First-principles data

With r2SCAN, we obtain for Ni2Sc2Sn (Immm) a ΔEf of -0.6 eV/atom. Measurements on Br2Hg (Cmc21) find a formation enthalpy of -40.5 kcal/mol (298 K). With r²SCAN+rVV10, we obtain for Br2Hg (I-42d) a ΔEf of -0.5 eV/atom. Calculations on BaBe2Pd3 (P6/mmm) with a learned potential, on a structure that the potential relaxed and DFT didn't yield a volume after relaxation with a machine-learning interatomic potential instead of DFT of 15.96 Å³ per atom, a MLIP formation energy (MLIP-relaxed structure, no DFT relaxation) of -0.572 eV/atom and a MLIP energy above competing phases (MLIP-relaxed structure, no DFT relaxation) of 42 meV per atom. With PBEsol, harmonic, we obtain for Cs3KTe2 (Cmcm) (element: Cs) a PBEsol frequency of the lowest zone-center optical mode (imaginary given as negative) of -11 cm⁻¹, an ω_max(Γ) (PBEsol, no NAC) of 164 cm⁻¹, a lowest phonon frequency at cell-doubling q-points (PBEsol, negative if imaginary) of -4 cm⁻¹, a largest imaginary phonon frequency from PBEsol (shown as negative, 0 if none) of -11 cm⁻¹ and a highest phonon frequency calculated with PBEsol of 172 cm⁻¹.